Simulation summary

r2SCAN run on Zr3AlC in Pm-3m finished: shear modulus = 85 GPa, Young's modulus = 214 GPa